{"formula": "PdCoSr2O4", "sg": "P2/m, no. 10", "xc": "r2SCAN+U", "heat of formation [eV atom⁻¹]": -2.0}
{"formula": "RuB3", "sg": "Pmm2, no. 25", "xc": "r2SCAN meta-GGA", "total magnetic moment per atom [μB/atom]": 0.0}
{"formula": "Ac2FeAlO6", "sg": "P4/nbm", "xc": "r2SCAN+U", "mass of O2 liberated in step 1 per unit mass of starting material [%]": 3.8}
{"formula": "Cu8TbK5F32", "sg": "P422, no. 89", "xc": "HSE06 hybrid DFT", "D_calc [g/cc]": 3.39, "formation energy with respect to competing phases [meV atom⁻¹]": 33}
{"formula": "Cd2SrO3", "sg": "Immm, no. 71", "xc": "HSE06 hybrid DFT", "calculated smallest direct band-gap energy E_g,dir [eV]": 2.02}
{"formula": "TcMnO3", "sg": "R3c, no. 161", "xc": "HSE06 hybrid DFT", "heat of formation [eV atom⁻¹]": -1.7}
{"formula": "Hf2Co2Al", "sg": "P4/mbm", "xc": "r2SCAN meta-GGA", "compression modulus [GPa]": 139}
{"formula": "Sc5Fe3O12", "sg": "P-6m2, no. 187", "xc": "r2SCAN meta-GGA", "D_calc [g/cc]": 4.23, "formation energy with respect to competing phases [meV atom⁻¹]": 61, "cohesive energy (E_coh) [eV atom⁻¹]": 6.39}
{"formula": "ZnRu16V8Ge7", "sg": "Fm-3m, no. 225", "xc": "r2SCAN meta-GGA", "shear modulus [GPa]": 123, "Young's modulus [GPa]": 319}
{"formula": "Mo9Ge", "sg": "P2_1/c, no. 14", "xc": "r2SCAN meta-GGA", "D_calc [g/cc]": 10.04, "formation energy with respect to competing phases [meV atom⁻¹]": 55, "cohesive energy (E_coh) [eV atom⁻¹]": 5.46, "density of states at the Fermi level [per eV per atom]": 0.46}
{"formula": "Pd4NiSe", "sg": "Cmmm, no. 65", "xc": "DFT (PBEsol)", "remark": "the magnetic order is undecided", "maximum local moment m_max [μ_B]": 0.82, "magnetization [T]": 0.00, "Fermi-level spin polarization magnitude [%]": 0.00, "ferromagnetic stabilization energy relative to the lowest competing magnetic order [meV per magnetic atom]": -1}
{"formula": "Y3O5", "sg": "C2, no. 5", "xc": "r2SCAN meta-GGA", "heat of formation [eV atom⁻¹]": -3.5}
{"formula": "Li2NiO2", "sg": "P-3m1", "case": "(0001) surface", "xc": "r2SCAN+U", "surface formation energy [J/m²]": 0.5}
{"formula": "VNbO5", "sg": "C2/m, no. 12", "xc": "r2SCAN meta-GGA", "D_calc [g/cc]": 4.53, "formation energy with respect to competing phases [meV atom⁻¹]": 87, "cohesive energy (E_coh) [eV atom⁻¹]": 6.25}
{"formula": "Sn4Fe3V3", "sg": "P3m1, no. 156", "xc": "r2SCAN meta-GGA", "total magnetic moment per atom [μB/atom]": 0.8}
{"formula": "CaNF", "sg": "C2, no. 5", "xc": "r2SCAN meta-GGA", "maximum local moment m_max [μ_B]": 0.26, "magnetization [T]": 0.00, "Fermi-level spin polarization magnitude [%]": 0.00, "ferromagnetic stabilization energy relative to the lowest competing magnetic order [meV per magnetic atom]": -39}
{"formula": "C-type La2O3", "measured": "La2O3 (C-form, Ia-3): optical gap 5.6 eV (film, onset of strong absorption, UV absorption edge)", "xc": "HSE06 hybrid DFT", "calculated smallest direct band-gap energy E_g,dir [eV]": 5.09, "calculated band gap with SOC [eV]": 4.91}
{"formula": "CsMn2TlSb2", "sg": "P4mm", "xc": "r2SCAN+rVV10", "total magnetic moment per atom [μB/atom]": 0.0}
{"formula": "MgFe3O4", "sg": "Pmn21", "xc": "r2SCAN+U", "heat of formation [eV atom⁻¹]": -1.8}
{"formula": "C15 Ni2Y", "xc": "r2SCAN, harmonic", "r2SCAN frequency of the lowest optical mode at Γ (negative values denote imaginary frequencies) [1/cm]": 129, "r2SCAN frequency of the highest-lying Γ phonon before the LO-TO correction [1/cm]": 251, "lowest phonon frequency at cell-doubling wave vectors from r2SCAN (negative values denote imaginary modes) [1/cm]": 76, "r²SCAN minimum phonon frequency (negative if imaginary, otherwise set to 0) [1/cm]": 0, "phonon cutoff frequency from r2SCAN [1/cm]": 251, "first moment of the normalized r2SCAN phonon density of states [1/cm]": 160}
{"formula": "Pr2PtGeRu2O12", "sg": "P312, no. 149", "xc": "r2SCAN+rVV10", "remark": "with a gain too small to trust", "twist rate of the spin spiral [° per nm]": 492, "real-space periodicity of the spiral magnetic order [angstrom]": 7, "canting angle from collinear alignment of the spin spiral's closest spins that rotate relative to each other [deg]": 78}
{"formula": "VMg4O5", "sg": "I4/m, no. 87", "case": "start: HSE06", "xc": "G₀W₀@HSE06", "G0W0 quasiparticle band gap with an HSE06 starting point [eV]": 4.31, "minimum spin-conserving direct band gap (HSE06+G0W0) [eV]": 4.31, "CBM exchange splitting (G0W0, HSE06 starting point) [eV]": 0.00, "energy separation between spin-up and spin-down valence band maxima from one-shot GW on HSE06 [eV]": 0.00}
{"formula": "Nb12Li7O24", "sg": "P-1, no. 2", "case": "(001)-oriented surface", "xc": "r2SCAN meta-GGA", "WF [eV]": 3.4}
{"formula": "Li2VMo3N6", "sg": "P63/mcm", "case": "double counting: fixed, bands: r2scan, kelvin: 600", "xc": "r2SCAN+DMFT at 600 K with a fixed double counting, paramagnetic", "energy gap from paramagnetic DMFT [eV]": 0.0, "largest long-time local moment (z component, paramagnetic DMFT) [μ_B]": 0.89, "largest unscreened (instantaneous) local moment along one axis within DMFT [μ_B]": 1.76}
{"formula": "Sr2LaCoO5", "sg": "Ccce", "xc": "r2SCAN+U", "D_calc [g/cc]": 5.59, "formation energy with respect to competing phases [meV atom⁻¹]": 35}
{"formula": "BaMoSe4", "sg": "I41/a", "xc": "r2SCAN meta-GGA", "calculated band gap [eV]": 0.8}
{"formula": "Al2PdBaO5", "sg": "Cmcm, no. 63", "xc": "PET-MAD, harmonic, on a structure that the potential relaxed and DFT didn't", "lowest Γ-point optical phonon frequency from a machine-learned potential (negative if imaginary) [1/cm]": 47, "maximum phonon frequency at Γ from a machine-learned interatomic potential (no NAC) [1/cm]": 855, "lowest vibrational wavenumber among modes that double the unit cell (machine-learned force field, negative when imaginary) [1/cm]": 28, "MLIP minimum phonon frequency ω_min (negative if imaginary, otherwise 0) [1/cm]": 0, "highest phonon wavenumber calculated with a machine-learning force field [1/cm]": 864, "⟨ω_ph⟩ (ML potential) [1/cm]": 391}
{"formula": "CdNaP", "sg": "P4/nmm, no. 129", "xc": "r2SCAN meta-GGA", "D_calc [g/cc]": 4.17, "formation energy with respect to competing phases [meV atom⁻¹]": 39, "cohesive energy (E_coh) [eV atom⁻¹]": 2.26}
{"formula": "InZn2AgSe3S", "sg": "P1, no. 1", "case": "light: sun, lifetime: 1, gap: HSE06, bands: semilocal", "xc": "HSE06, with r2SCAN's spin-orbit correction", "calculated bandgap of the PV cell absorber [eV]": 1.52}
{"formula": "Cr2Mn2CuAgO8", "sg": "Imm2, no. 44", "xc": "r2SCAN+U", "V/N [A^3/atom]": 11}
{"formula": "NiCo2B", "sg": "Pnma, no. 62", "xc": "a learned potential, on a structure that the potential relaxed and DFT didn't", "mean atomic volume of the structure optimised with a machine-learned potential and not with DFT [A^3/atom]": 9.28, "MLIP formation energy (MLIP-relaxed structure, no DFT relaxation) [eV atom⁻¹]": -0.169, "MLIP energy above competing phases (MLIP-relaxed structure, no DFT relaxation) [meV atom⁻¹]": 36}
{"formula": "Ru2Ni2La2PbSrO12", "sg": "P-1, no. 2", "xc": "r2SCAN meta-GGA", "D_calc [g/cc]": 7.42, "formation energy with respect to competing phases [meV atom⁻¹]": 7, "cohesive energy (E_coh) [eV atom⁻¹]": 5.51, "density of states at the Fermi level [per eV per atom]": 0.00}